Compound & Symmetry & Theory & Remark & Net moment [μB/atom] \\
\hline
Cu$_{20}$Ge$_{19}$O$_{30}$ & #10 & r²SCAN & - & 0.00 \\
strontium squarate & #12 & r²SCAN & - & 0.00 \\
NbReO6 & R3 & r²SCAN & - & 0.00 \\
BiF$_{6}$Ta & #12 & r²SCAN+rVV10 & - & 0.00 \\
HfTaTe6 & Pm & r²SCAN+rVV10 & - & 0.00 \\
Be(N3)Br & P21/c & r²SCAN+rVV10 & - & 0.00 \\
magnesium cyanamide & #166 & r²SCAN & - & 0.00 \\
CaMnHgP2 & P21/m & r²SCAN+rVV10 & - & 0.00 \\
F$_{4}$H$_{3}$NO & #146 & r²SCAN+D4 & - & 0.00 \\
Dy$_{3}$Hg$_{2}$Sn$_{2}$Zn & #63 & r²SCAN & 4f moments left out & 0.00 \\
Al$_{3}$GePt$_{3}$Rh & #146 & PBE & - & 0.00 \\
Cs$_{2}$F$_{2}$O$_{2}$Ti & #44 & r²SCAN+rVV10 & - & 0.00 \\
Na4Sn4(C2O4)3F6 & P-1 & r²SCAN & - & 0.00 \\
BaMo$_{2}$N$_{4}$ & #82 & r²SCAN & - & 0.00 \\
P$_{7}$SSn$_{8}$ & #225 & r²SCAN & - & 0.00 \\
Ga$_{8}$Mg & #139 & r²SCAN & - & 0.00 \\
CuOPTh & #129 & r²SCAN & - & 0.00 \\
YbNiN & P42/mmc & r²SCAN & the magnetic order is undecided & 0.00 \\
Mg$_{2}$Pd$_{2}$Sr & #129 & r²SCAN & - & 0.00 \\
AsKNa$_{2}$ & #225 & r²SCAN & - & 0.00 \\
Ag$_{2}$As$_{2}$Ca & #139 & r²SCAN & - & 0.00 \\
Sr2CuO3 & Immm & r²SCAN & - & 0.00 \\
B$_{4}$RhRu$_{3}$Ta$_{2}$ & #1 & PBE & - & 0.00 \\
cadmium hafnate & #161 & r²SCAN & - & 0.00 \\